Calculated properties

Sn at the Σ3(111)[11̄0] coherent twin boundary in fcc Ir, on Ir sites, solute coverage 5.21 atoms/nm² by r2SCAN + Landauer transport (remark: this method missed its lab check on pure metals' clean boundaries; may not be converged) → additional specific resistance due to the solute 0.444 fΩ m², AR 0.542 fΩ m², mean electron reflectivity 50.7 %, area-normalised Landauer conductance, G/A 0.9346 ×10¹⁵ S/m²
F impurity in a Σ13 [001](510) symmetric tilt boundary of BCC W, interstitial solute, 1.3×10¹⁴ atoms/cm² by LAK + Landauer transport (remark: the same calculation in r2SCAN missed its lab check on pure metals' clean boundaries; may not be converged) → additional specific resistance due to the solute 0.672 fΩ m², AR 1.53 fΩ m², mean electron reflectivity 54.3 %, area-normalised Landauer conductance, G/A 0.3550 ×10¹⁵ S/m²
substitutional Ti on the Al site of the Σ9(221)[11̄0] symmetric tilt grain boundary in CsCl-type NiAl, solute coverage of 1.35 nm⁻² by PBEsol + Landauer transport (remark: the same calculation in r2SCAN missed its lab check on pure metals' clean boundaries; a lower structure may exist; may not be converged) → additional specific resistance due to the solute 0.030 fΩ m², AR 1.09 fΩ m², mean electron reflectivity 53.8 %, area-normalised Landauer conductance, G/A 0.4918 ×10¹⁵ S/m²
Ti impurity in a Σ3 [11̄0](112) symmetric tilt boundary of FCC Rh, on Rh sites, solute coverage 2.83 atoms/nm² by r2SCAN + Landauer transport (remark: this method missed its lab check on pure metals' clean boundaries; may not be converged) → additional specific resistance due to the solute 0.089 fΩ m², AR 0.456 fΩ m², mean electron reflectivity 51.3 %, area-normalised Landauer conductance, G/A 1.125 ×10¹⁵ S/m²
Sc at the Σ9 (221)[1-10] symmetric tilt grain boundary in bcc Mo, substituting for Mo, 1.12 solute atoms per nm² by r2SCAN + Landauer transport (remark: this method missed its lab check on pure metals' clean boundaries; may not be converged) → additional specific resistance due to the solute -0.032 fΩ m², AR 0.861 fΩ m², mean electron reflectivity 50.8 %, area-normalised Landauer conductance, G/A 0.5893 ×10¹⁵ S/m²
Ag at the (20-21)[1-210] symmetric tilt grain boundary in hcp Ru, substituting for Ru, 4.18 solute atoms per nm² by LAK + Landauer transport (remark: the same calculation in r2SCAN missed its lab check on pure metals' clean boundaries; may not be converged) → additional specific resistance due to the solute 0.244 fΩ m², AR 0.710 fΩ m², mean electron reflectivity 51.7 %, area-normalised Landauer conductance, G/A 0.7271 ×10¹⁵ S/m²
Σ7(321)[1̄11] symmetric tilt GB of CsCl-type RuAl with P replacing Ru, solute coverage of 1.0 nm⁻² by LAK + Landauer transport (remark: the same calculation in r2SCAN missed its lab check on pure metals' clean boundaries; may not be converged) → additional specific resistance due to the solute 0.23 fΩ m², AR 1.41 fΩ m², mean electron reflectivity 65.9 %, area-normalised Landauer conductance, G/A 0.4658 ×10¹⁵ S/m²
scandium at the (001) twist boundary (Σ5) of fcc copper, on Cu sites, solute coverage 1.56 atoms/nm² by LAK + Landauer transport (remark: the same calculation in r2SCAN missed its lab check on pure metals' clean boundaries; may not be converged) → additional specific resistance due to the solute 0.159 fΩ m², AR 0.315 fΩ m², mean electron reflectivity 25.8 %, area-normalised Landauer conductance, G/A 0.8190 ×10¹⁵ S/m²
substitutional Ru (on Si) at the (101) twin interface in Strukturbericht C54 TiSi₂, 1.24 solutes/nm², a < b < c setting by PBEsol + Landauer transport (remark: the same calculation in r2SCAN missed its lab check on pure metals' clean boundaries; may not be converged) → additional specific resistance due to the solute 0.361 fΩ m², AR 1.33 fΩ m², mean electron reflectivity 46.1 %, area-normalised Landauer conductance, G/A 0.3464 ×10¹⁵ S/m²